Simulation summary

formula, symmetry, theory, electronic permittivity by r2SCAN
claudetite II (arsenious oxide), -, r2SCAN meta-GGA, 3.57
Tl2ZrBr6, P4/mnc, r2SCAN meta-GGA, 4.46
α-silver aluminium oxide, -, r2SCAN meta-GGA, 5.32
bismuth orthoborate, No. 14, r2SCAN meta-GGA, 4.20
tetragonal YOCl, P4/nmm, r2SCAN meta-GGA, 3.98
magnesium chloride bromide, No. 164, r2SCAN meta-GGA, 2.88
wurtzite-derived beryllium silicon nitride, -, r2SCAN meta-GGA, 4.27
Si4BAsO12, No. 1, r2SCAN meta-GGA, 2.62
potassium pentafluorobismuthate(III), No. 63, r2SCAN meta-GGA, 2.30
V2Si2O9, No. 15, r2SCAN meta-GGA, 3.69
Rb2MgCl4, No. 139, r2SCAN meta-GGA, 2.51
SrCu2O2, No. 141, r2SCAN meta-GGA, 5.56
Li2SnS3, No. 15, r2SCAN meta-GGA, 6.23
Cs2Mg2(SO4)3, No. 143, r2SCAN meta-GGA, 2.26
K2Na2Mg3H10, No. 139, r2SCAN meta-GGA, 3.20
BaSrF4, P4/nmm, r2SCAN meta-GGA, 2.24
CaSnSiO5, No. 15, r2SCAN meta-GGA, 3.21
dibarium pyrophosphate, No. 15, r2SCAN meta-GGA, 2.78
copper vanadium selenide, No. 215, r2SCAN meta-GGA, 8.02
disodium molybdate, No. 122, r2SCAN meta-GGA, 2.39
CaSbO2I, No. 63, r2SCAN meta-GGA, 4.76
Li2ZnSiO4, Pmn21, r2SCAN meta-GGA, 2.86
CuAsO4, No. 15, r2SCAN meta-GGA, 5.02
PbHfO3, R3c, r2SCAN meta-GGA, 5.42